Calculated properties

With r²SCAN, we obtain for an O atom (bonded to 2 In, 1 Ga and 1 Zn; 3.67 Å from the defect) at an O vacancy (charge 0; the missing O was bonded to 1 In, 1 Ga and 1 Zn; nearest metals In at 1.8 Å, Zn at 1.9 Å, Ga at 2.3 Å, In at 2.9 Å and In at 3.5 Å) in a-InGaZnO<sub>4</sub> (remark: not checked against measurements; a learned potential made the glass; with the core hole its sign may differ) an initial-state ΔBE(O 1s) vs. the O mean in the defect-free film of 0.69 eV and an O 1s BE shift (initial state only, same atom, defective minus pristine) of 0.21 eV.